DFT results

HfMoSb4 [#8]
functional: r2SCANh
calculated minimum vertical gap between the valence and conduction bands: 0.08 eV
calculated density: 9.21 g/cm³
energy relative to the most stable decomposition products: -8 meV per atom

MgGa2SnN4 [#7]
functional: HSE06
calculated minimum vertical gap between the valence and conduction bands: 2.59 eV
calculated E_g (with SOC): 2.58 eV